Calculated properties

a learned potential, on a structure that the potential relaxed and DFT didn't run on CoCrPO5 [Pnma] finished: volume after relaxation with a machine-learning interatomic potential instead of DFT = 10.55 A^3/atom, E_f (MLIP energy and geometry, not DFT-relaxed) = -2.230 eV atom⁻¹, MLP-predicted formation energy with respect to competing phases for a structure relaxed by the MLP only, without DFT = 1 meV per atom
a learned potential, on a structure that the potential relaxed and DFT didn't run on mercury manganese fluoride Hg7Mn3F20 [R-3m] finished: volume after relaxation with a machine-learning interatomic potential instead of DFT = 13.02 A^3/atom, E_f (MLIP energy and geometry, not DFT-relaxed) = -1.952 eV atom⁻¹, MLP-predicted formation energy with respect to competing phases for a structure relaxed by the MLP only, without DFT = -4 meV per atom